Computed values

## tetragonal VSb₂ [I4/mcm], (101) surface, film thickness 6.3 Å
DFT (PBEsol) results
N(E) within ~0.2 eV of E_F: 0.762 states/eV per atom
spin polarization P close to the Fermi level: 14.50 %
maximum spin magnetic moment on a single atom: 1.244 μB